Computed values

tetragonal Ge2HfO8Ti (space group #121) was studied in DFT-PBEsol, where its volume equals 10 Å^3/atom.
Within DFT-PBEsol, tetragonal Br6Cs2PbSn (space group #83) is found to have a formation energy of -1.4 eV/atom.
Within DFT-r2SCAN, orthorhombic HfNbSi4Ti2 (space group #47) (at 10 GPa) is found to have a volume of 15 Å^3/atom.
Within rigid-ion Morse (force field), CaSrZr2O6 (space group P4/mmm) is found to have a bulk modulus B0 of 184 GPa.